Calculated properties

Q: What does r²SCAN give for MgO6Sn2Zn (space group R3, no. 146)?
A: The reciprocal of the direction-averaged inverse hole effective mass is 2.133 m₀.

Q: What does PBE give for elpasolite (AlF6K2Na) (remark: doubtful)?
A: The reciprocal of the direction-averaged inverse hole effective mass is 3.973 m₀.

Task: estimate the PBE result for CNa2O3 (space group C2/m, no. 12) (+3% biaxial strain in the (010) plane, other dimensions held) (remark: doubtful).
Answer: reciprocal of the direction-averaged inverse hole effective mass 3.116 m₀

Task: estimate the PBEsol result for BiHf2KO6 (space group I-42m, no. 121).
Answer: reciprocal of the direction-averaged inverse hole effective mass 1.494 m₀

Q: What does PBEsol give for CaKNbO6Sn (space group F-43m, no. 216) (remark: doubtful)?
A: The reciprocal of the direction-averaged inverse hole effective mass is 1.325 m₀.

Task: estimate the PW91 result for Li16N8OSb2 (space group R-3, no. 148).
Answer: reciprocal of the direction-averaged inverse hole effective mass 0.838 m₀

Q: What does r²SCAN+rVV10 give for LiCH3O3 (space group Pna21) (remark: doubtful)?
A: The reciprocal of the direction-averaged inverse hole effective mass is 5.998 m₀.

Task: estimate the PBE result for GeSi5 (space group Imm2, no. 44) (+3.6% shear strain between [100] and [001]).
Answer: reciprocal of the direction-averaged inverse hole effective mass 0.210 m₀, strain-induced change in total energy 6.307 meV/atom and shear component of the stress tensor 2.681 GPa

Q: What does r²SCAN give for B1 OZn (remark: doubtful)?
A: The reciprocal of the direction-averaged inverse hole effective mass is 0.787 m₀.
In the lab, OZn (wurtzite, P63mc) shows a hole mass of 0.59 m_e.

Q: What does PBE give for InAlSb2 (space group P-4m2) (+0.5% uniaxial strain along [100])?
A: The reciprocal of the direction-averaged inverse hole effective mass is 0.058 m₀, the strain-induced change in total energy is 0.110 meV/atom and the tension-positive uniaxial stress is 0.318 GPa.

Q: What does r²SCAN+rVV10 give for Sr2HfTiO6 (space group Pmm2) (+3% biaxial strain in the (010) plane) (remark: doubtful)?
A: The reciprocal of the direction-averaged inverse hole effective mass is 1.418 m₀.

Q: What does PBE give for GeSi11 (space group P-4m2, no. 115) (+3.6% biaxial strain in the (001) plane, other dimensions held)?
A: The reciprocal of the direction-averaged inverse hole effective mass is 0.183 m₀, the strain-induced change in total energy is 31.44 meV/atom and the mean in-plane stress σ_∥ (positive = tensile) is 6.293 GPa.

Q: What does PBEsol give for LaMg2N4Ta (space group I-4m2, no. 119)?
A: The reciprocal of the direction-averaged inverse hole effective mass is 0.568 m₀.

Task: estimate the LDA result for Al2BGaN4 (space group Cm, no. 8).
Answer: reciprocal of the direction-averaged inverse hole effective mass 0.793 m₀

Q: What does PBEsol give for CsMgF3 (space group Pm-3m) (remark: doubtful)?
A: The reciprocal of the direction-averaged inverse hole effective mass is 1.248 m₀.

Task: estimate the PBE+D3 result for a 2D sheet of GaIn3S4 (-1% biaxial strain in its plane).
Answer: reciprocal of the direction-averaged inverse hole effective mass 2.716 m₀

Task: estimate the PBE result for vacancy-ordered double perovskite Cl6Cs2Ti (at 3 GPa) (remark: doubtful).
Answer: reciprocal of the direction-averaged inverse hole effective mass 1.662 m₀

Task: estimate the mBJ result for BePbS2 (space group P3m1, no. 156) (remark: doubtful).
Answer: reciprocal of the direction-averaged inverse hole effective mass 0.611 m₀

Q: What does PBE give for BrPRbSc (space group R3m, no. 160) (remark: doubtful)?
A: The reciprocal of the direction-averaged inverse hole effective mass is 1.711 m₀.

Task: estimate the r²SCAN result for GeO8Si3 (space group P3, no. 143) (-1.5% biaxial strain in the (0001) plane).
Answer: reciprocal of the direction-averaged inverse hole effective mass 1.908 m₀, strain-induced change in total energy 2.033 meV/atom and mean in-plane stress σ_∥ (positive = tensile) -1.032 GPa

Q: What does PBEsol give for ZnCdSeTe (space group Pmm2) (+1% uniaxial strain along [010])?
A: The reciprocal of the direction-averaged inverse hole effective mass is 0.151 m₀, the strain-induced change in total energy is 0.435 meV/atom and the tension-positive uniaxial stress is 0.546 GPa.

Task: estimate the LDA result for CdGa4O8Zn (space group F-43m, no. 216) (-2.4% biaxial strain in the (110) plane) (remark: doubtful).
Answer: reciprocal of the direction-averaged inverse hole effective mass 1.816 m₀

Task: estimate the PBEsol result for Sn3GeO8 (space group C2/m).
Answer: reciprocal of the direction-averaged inverse hole effective mass 1.431 m₀

Task: estimate the PBE+D3 result for Ge3N8Si3 (space group Pm, no. 6) (+2% biaxial strain in the (010) plane) (remark: doubtful).
Answer: reciprocal of the direction-averaged inverse hole effective mass 6.530 m₀

Q: What does PBEsol give for Cd2MgTe3 (space group P3m1, no. 156) (+1.2% uniaxial strain along [11-20])?
A: The reciprocal of the direction-averaged inverse hole effective mass is 0.236 m₀, the strain-induced change in total energy is 0.525 meV/atom and the tension-positive uniaxial stress is 0.446 GPa.

Task: estimate the SCAN result for CsLaAu4O8 (space group I-4).
Answer: reciprocal of the direction-averaged inverse hole effective mass 4.118 m₀

Task: estimate the PBE result for CdCs2I6Sn (space group P4/m, no. 83) (+1.5% biaxial strain in the (100) plane).
Answer: reciprocal of the direction-averaged inverse hole effective mass 0.344 m₀, strain-induced change in total energy 1.484 meV/atom and mean in-plane stress σ_∥ (positive = tensile) 0.351 GPa

Task: estimate the PBE result for calcite CaCO3 (space group R-3c) (+1.5% shear strain between [1-100] and [0001]) (remark: doubtful).
Answer: reciprocal of the direction-averaged inverse hole effective mass 2.643 m₀

Q: What does PBE give for LuO7Si2Y (space group C2, no. 5)?
A: The reciprocal of the direction-averaged inverse hole effective mass is 2.513 m₀.

Task: estimate the LAK result for SnGeO4 (space group Pmn21).
Answer: reciprocal of the direction-averaged inverse hole effective mass 1.556 m₀

Q: What does PBE give for AuCuNa4P2 (space group C2/m, no. 12) (-1.5% biaxial strain in the (100) plane) (remark: doubtful)?
A: The reciprocal of the direction-averaged inverse hole effective mass is 0.479 m₀.

Q: What does PBE+rVV10L give for HfO8Zr3 (space group P4/mmm, no. 123) (remark: doubtful)?
A: The reciprocal of the direction-averaged inverse hole effective mass is 0.714 m₀.